{"compound": "tetragonal TiPtHg", "space_group": "P4/nmm", "system": "constrained to the TiPtAu lattice", "method": "r²SCAN", "lowest optical phonon frequency at Γ (imaginary shown as negative) [cm⁻¹]": 48.50}